SiCl4 adsorbed on Ru(0001); rev-vdW-DF2; change in zero-point energy upon adsorption 0.01 eV; total net Bader charge summed over the adsorbate atoms -0.04 e; adsorbate-induced work function change, one adsorbate per 1.02 nm² -1.02 eV; ω_max of the adsorbate (harmonic) 581 cm^-1
Al(C2H5)2Br* on Al-terminated Al3Ta(110); rev-vdW-DF2 (remark: some starts fell apart, so it may be short-lived); change in zero-point energy upon adsorption 0 eV; total net Bader charge summed over the adsorbate atoms -0.94 e; adsorbate-induced work function change, one adsorbate per 1.4 nm² 0.03 eV; ω_max of the adsorbate (harmonic) 2984 cm^-1
NO* on Al-terminated Al3Ti(110); rev-vdW-DF2; change in zero-point energy upon adsorption 0.05 eV; total net Bader charge summed over the adsorbate atoms -2.32 e; adsorbate-induced work function change, one adsorbate per 1.4 nm² -0.01 eV; ω_max of the adsorbate (harmonic) 733 cm^-1
cyclo[CH(SiH3)CHCHCHCH] adsorbed on Sc/Si-terminated ScSi(010) (axes c < a < b); rev-vdW-DF2 (remark: the program warned about an electronic state); change in zero-point energy upon adsorption -0.07 eV; total net Bader charge summed over the adsorbate atoms -1.17 e; adsorbate-induced work function change, one adsorbate per 1.16 nm² 0.38 eV; ω_max of the adsorbate (harmonic) 3119 cm^-1
BF3/Ir(111) adsorption system; rev-vdW-DF2; change in zero-point energy upon adsorption 0.01 eV; total net Bader charge summed over the adsorbate atoms -0.05 e; adsorbate-induced work function change, one adsorbate per 1.03 nm² -0.04 eV; ω_max of the adsorbate (harmonic) 1390 cm^-1
Si2H6 adsorbed on Cu(111); rev-vdW-DF2 (remark: an adsorbate has partly split); change in zero-point energy upon adsorption -0.03 eV; total net Bader charge summed over the adsorbate atoms 0.01 e; adsorbate-induced work function change, one adsorbate per 0.9 nm² -0.25 eV; ω_max of the adsorbate (harmonic) 2114 cm^-1
Si-terminated hexagonal MoSi2(10-11) with adsorbed SiH2I2; rev-vdW-DF2; change in zero-point energy upon adsorption 0.01 eV; total net Bader charge summed over the adsorbate atoms 0.04 e; adsorbate-induced work function change, one adsorbate per 1.07 nm² -0.39 eV; ω_max of the adsorbate (harmonic) 2191 cm^-1
SiH3CH2CHCH2 adsorbed on Co/Si-terminated CoSi(100); rev-vdW-DF2 (remark: some starts fell apart, so it may be short-lived); change in zero-point energy upon adsorption 0.02 eV; total net Bader charge summed over the adsorbate atoms -0.21 e; adsorbate-induced work function change, one adsorbate per 1.17 nm² -0.28 eV; ω_max of the adsorbate (harmonic) 3080 cm^-1